First-principles data

According to DFT (PBEsol), Li2AgBiI6 [R3] has an elastic constant C13 of 9.66 GPa, an elastic constant C33 of 23.11 GPa, an elastic constant C44 of 6.17 GPa, a VRH Poisson's ratio of 0.304, a polycrystalline P-wave velocity of 2.216 km s⁻¹ and a polycrystalline transverse sound velocity of 1.175 km s⁻¹.
According to optB88-vdW, Y6SbAs3Se2 [C2] (remark: doubtful: it includes the strain energy of another functional's geometry) has an E_f of -1.69 eV/atom.
At the DFT (r2SCAN) level, Ta4GeP3 [C2] shows an E_f of -0.76 eV/atom.
According to DFT (LDA), MgCuTe2 [Amm2] has an average volume per atom of 22.9 Å³ per atom.
At the DFT (r2SCAN) level, ordered Zn0.25Cd0.5Hg0.25Se [Pmm2] shows an average volume per atom of 27.3 Å³ per atom.
According to r2SCAN+D3(BJ), Ge2AsPSe2 [P-1] has an average bond length from P to its 3 closest atoms of 2.363 Å.
According to DFT (PBEsol), ordered In0.25Ga0.75As [Pmm2] (ε_biax = -0.5% in the (010) plane) has a wavenumber of the lowest-lying optical phonon at the Brillouin zone centre (negative if imaginary) of 52.88 cm-1.
According to TM, TaGa2Al [I4/mmm] has an E_f of -0.28 eV/atom.
According to DFT (PBEsol), M-type LuTaO4 [C2/c] has a calculated lowest direct bandgap of 4.007 eV.
At the DFT (r2SCAN) level, CaZrN2 [R-3m] (remark: without LO-TO splitting) shows a highest optical phonon frequency at Γ of 615 cm-1.
According to DFT (r2SCAN), Ca3Cd2Sb4 [C2/m] has an average volume per atom of 28.9 Å³ per atom.
According to PET-OMAD-S (machine-learned potential), Cu2ZnHfSe4 [I-4] has an average volume per atom of 22.4 Å³ per atom.
According to DFT (PBEsol), Al6PAs5 [C222] has an εs of 11.4.
At the DFT (PBEsol) level, WGe [P213] (uniaxially strained by -4.5% along [111]) shows an average volume per atom of 14.9 Å³ per atom.
At the DFT (r2SCAN) level, CaBeGe [F-43m] shows an average volume per atom of 21.0 Å³ per atom.
At the PET-OMAD-S (machine-learned potential) level, InAlBi2 [P-4m2] (remark: without LO-TO splitting) shows a highest optical phonon frequency at Γ of 280 cm-1.
At the TASK level, LiNaMoSe4 [I-4] shows a hole eff. mass (directional harmonic avg.) of 1.822 m0.
At the DFT (r2SCAN) level, ScTi5W2Zn4 [I4/mmm] (remark: without LO-TO splitting) shows a highest optical phonon frequency at Γ of 271 cm-1.
At the SCAN level, B3N2As [I-4m2] (+2.25% axial strain along [110] at fixed cross-section) shows an E(ε) − E(0) of 6.253 meV per atom and a uniaxial stress (tension positive) of 11.27 GPa.
According to MACE-MPA-0 (machine-learned potential), Ca4BiTe2Br [I4/mmm] (at 1 GPa) has an average volume per atom of 31.9 Å³ per atom.
At the DFT (PBEsol) level, La3Au3SbP2H3 [R3] shows a calculated band gap Eg of 0.25 eV.
According to hybrid DFT (HSE06), Fr2CsBiH2F4 [I4/mmm] has a calculated lowest direct bandgap of 3.219 eV and a hole eff. mass (directional harmonic avg.) of 0.711 m0.
At the SCAN level, Hf2MoNi [P4/mmm] (in the Hf2MoPd lattice) shows a density of states within about 0.2 eV of the Fermi energy of 0.822 states/eV per atom and an average Fermi velocity of 3.756 10⁵ m/s.
According to RPA@r2SCAN, InP [P-6m2] has an E − EZB of 446.3 meV per atom.